We ran r2SCAN on cubic CrAl7 (Fm-3m) and found that its mean Bader charge (Cr) is -0.01 e and its mean Bader charge (Al) is 0.00 e.

When orthorhombic Ti5TaCo6 (Cmmm) is calculated with r2SCAN, the mean Bader charge (Ti) is 1.33 e, the mean Bader charge (Ta) is 0.77 e and the mean Bader charge (Co) is -1.24 e.

When Rb2Pb2BiSb (P3m1) is calculated with r²SCAN+rVV10, the mean Bader charge (Rb) is 0.72 e, the mean Bader charge (Pb) is -0.05 e, the mean Bader charge (Bi) is -0.63 e and the mean Bader charge (Sb) is -0.72 e.

When orthorhombic Ba3GaS4Cl (Pnma) is calculated with r²SCAN+rVV10, the mean Bader charge (Ba) is 1.52 e, the mean Bader charge (Ga) is 1.27 e, the mean Bader charge (S) is -1.25 e and the mean Bader charge (Cl) is -0.84 e.

We ran r²SCAN+rVV10 on monoclinic PdTiSe2 (C2/m) and found that its mean Bader charge (Pd) is -0.09 e, its mean Bader charge (Ti) is 1.62 e and its mean Bader charge (Se) is -0.76 e.

We ran r2SCAN on hexagonal Zr6RhSe2 (P-62m) and found that its mean Bader charge (Zr) is 0.93 e, its mean Bader charge (Rh) is -2.32 e and its mean Bader charge (Se) is -1.64 e.

When triclinic Ca2InS4 (P-1) is calculated with r2SCAN, the mean Bader charge (Ca) is 1.53 e, the mean Bader charge (In) is 1.36 e and the mean Bader charge (S) is -1.11 e.

We ran r2SCAN on rhombohedral Ba2Pt6AlP (R-3m) and found that its mean Bader charge (Ba) is 1.38 e, its mean Bader charge (Pt) is -0.81 e, its mean Bader charge (Al) is 2.08 e and its mean Bader charge (P) is 0.02 e.

We ran r2SCAN on CrB-type VB (Cmcm) and found that its mean Bader charge (V) is 1.09 e and its mean Bader charge (B) is -1.09 e.

We ran r2SCAN on monoclinic GdMo2SbO9 (C2/c) and found that its mean Bader charge (Gd) is 2.32 e, its mean Bader charge (Mo) is 2.75 e, its mean Bader charge (Sb) is 2.02 e and its mean Bader charge (O) is -1.09 e.

When trigonal CsLiNbCl6 (P-31c) is calculated with r²SCAN+rVV10, the mean Bader charge (Cs) is 0.90 e, the mean Bader charge (Li) is 0.91 e, the mean Bader charge (Nb) is 2.22 e and the mean Bader charge (Cl) is -0.67 e.

We ran r2SCAN on orthorhombic MnCuZnGa (Pmmm) and found that its mean Bader charge (Mn) is 0.49 e, its mean Bader charge (Cu) is -0.29 e, its mean Bader charge (Zn) is -0.02 e and its mean Bader charge (Ga) is -0.18 e.

When tetragonal La2Cu3ZnGe4 (P-4m2) is calculated with r2SCAN, the mean Bader charge (La) is 1.53 e, the mean Bader charge (Cu) is -0.27 e, the mean Bader charge (Zn) is 0.09 e and the mean Bader charge (Ge) is -0.59 e.

We ran r2SCAN on Zr8C3N4 (C2/m) and found that its mean Bader charge (Zr) is 1.79 e, its mean Bader charge (C) is -2.19 e and its mean Bader charge (N) is -1.94 e.

When orthorhombic Th3MoN6 (Cmc21) is calculated with r2SCAN, the mean Bader charge (Th) is 2.50 e, the mean Bader charge (Mo) is 2.14 e and the mean Bader charge (N) is -1.61 e.

We ran r2SCAN on rhombohedral Li4Pb3O8 (R-3m) and found that its mean Bader charge (Li) is 0.91 e, its mean Bader charge (Pb) is 2.07 e and its mean Bader charge (O) is -1.23 e.

We ran r2SCAN on Zr11Pt4Zn9 (Cmmm) and found that its mean Bader charge (Zr) is 1.36 e, its mean Bader charge (Pt) is -1.95 e and its mean Bader charge (Zn) is -0.79 e.

We ran r²SCAN+rVV10 on monoclinic AgPb5Cl12 (C2/m) and found that its mean Bader charge (Ag) is 0.86 e, its mean Bader charge (Pb) is 1.33 e and its mean Bader charge (Cl) is -0.63 e.

We ran r2SCAN on Ag4ZnPd3O8 (C2/m) and found that its mean Bader charge (Ag) is 0.52 e, its mean Bader charge (Zn) is 1.37 e, its mean Bader charge (Pd) is 1.35 e and its mean Bader charge (O) is -0.94 e.

We ran r2SCAN on La12Ni6Si (Im-3) and found that its mean Bader charge (La) is 0.88 e, its mean Bader charge (Ni) is -1.36 e and its mean Bader charge (Si) is -1.98 e.

When orthorhombic CuS3Br (Pmna) is calculated with r2SCAN, the mean Bader charge (Cu) is 0.58 e, the mean Bader charge (S) is -0.01 e and the mean Bader charge (Br) is -0.55 e.

We ran r²SCAN+rVV10 on La6BiAs2S3 (C2/m) and found that its mean Bader charge (La) is 1.61 e, its mean Bader charge (Bi) is -1.54 e, its mean Bader charge (As) is -1.78 e and its mean Bader charge (S) is -1.51 e.

We ran r2SCAN on monoclinic Pd2V2O7 (C2/c) and found that its mean Bader charge (Pd) is 1.08 e, its mean Bader charge (V) is 2.26 e and its mean Bader charge (O) is -0.95 e.

When tetragonal MgRhPt2B (P4/mmm) is calculated with r2SCAN, the mean Bader charge (Mg) is 1.65 e, the mean Bader charge (Rh) is -0.38 e, the mean Bader charge (Pt) is -0.74 e and the mean Bader charge (B) is 0.21 e.